Simulation summary

ωB97M-V//ωB97X-D3(BJ) predicts that the gas-phase dissociative ionization e⁻ + GeF(hmds) → Ge(hmds)⁺ + F + 2 e⁻ (hmds: bis(trimethylsilyl)amido) (remark: not checked against measurements) has a thermodynamic threshold energy at 0 K of 11.20 eV.
ωB97M-V//ωB97X-D3(BJ) predicts that the gas-phase dissociative ionization e⁻ + Zr(NMe2)(OH)3 → Zr(OH)3 + NMe2⁺ (rearranged) + 2 e⁻ (remark: not checked against measurements) has a thermodynamic threshold energy at 0 K of 9.40 eV.
ωB97M-V//ωB97X-D3(BJ) gives the gas-phase dissociative ionization e⁻ + SePhCl → SeCl + Ph⁺ + 2 e⁻ (remark: not checked against measurements) a thermodynamic threshold energy at 0 K of 11.17 eV.
B2GP-PLYP-D3(BJ)//ωB97X-D3(BJ) gives the gas-phase dissociative electron attachment e⁻ + Pt(MeCp)Me2(NH2) → Pt(MeCp)Me(NH2) + CH3⁻ (remark: not checked against measurements) a thermodynamic threshold energy at 0 K of 1.99 eV.
B2GP-PLYP-D3(BJ)//ωB97X-D3(BJ) gives the gas-phase dissociative electron attachment e⁻ + Sc(allyl)3 → Sc(allyl)2⁻ + allyl (remark: not checked against measurements; a ground state's spin is unsure) a thermodynamic threshold energy at 0 K of 2.61 eV.
CCSD(T)//ωB97X-D3(BJ) gives neutral loss of O₂CH on electron ionization of gaseous Fe(O₂CH)₂ (products: Fe(O₂CH)⁺ + O₂CH + 2 e⁻) (remark: not checked against measurements) a thermodynamic threshold energy at 0 K of 12.59 eV.
ωB97M-V//ωB97X-D3(BJ) predicts that the gas-phase dissociative electron attachment e⁻ + SnCpMe3 → SnCpMe2⁻ + CH3 (remark: not checked against measurements) has a thermodynamic threshold energy at 0 K of 0.82 eV.
CCSD(T)//ωB97X-D3(BJ) gives the BCl₂(thf)⁺ + Cl dissociative-ionization channel of gas-phase BCl₃(thf) (one electron in, 2 electrons out) (thf: tetrahydrofuran) (remark: not checked against measurements) a thermodynamic threshold energy at 0 K of 9.84 eV.
CCSD(T)//ωB97X-D3(BJ) predicts that the gas-phase ion-pair formation e⁻ + ZrF4(OH2) → ZrF3(OH2)⁺ + F⁻ + e⁻ (remark: not checked against measurements) has a thermodynamic threshold energy at 0 K of 9.70 eV.
r2SCAN-D4//ωB97X-D3(BJ) gives the gas-phase dissociative electron attachment e⁻ + Co(EtCp)(OH) → Co(EtCp) + OH⁻ (remark: not checked against measurements) a thermodynamic threshold energy at 0 K of 2.67 eV.
CCSD(T)//ωB97X-D3(BJ) gives the gas-phase dissociative electron attachment e⁻ + SiMe2F(NHSiMe3) → SiMe2F + NHSiMe3⁻ (remark: not checked against measurements) a thermodynamic threshold energy at 0 K of 3.32 eV.
PBE0-D3(BJ)//ωB97X-D3(BJ) predicts that the gas-phase dissociative electron attachment e⁻ + SbMe2(OSiMe3) → SbMe2 + OSiMe3⁻ (remark: not checked against measurements) has a thermodynamic threshold energy at 0 K of 0.83 eV.